Calculated properties

Within r2SCAN+U, ilmenite-type MnNiO₃ (R-3) is found to have a net spin moment of 0.2 μB per atom. Experimentally, it has a saturation moment per atom of 0.088 μB (298 K, room temperature, not ground state).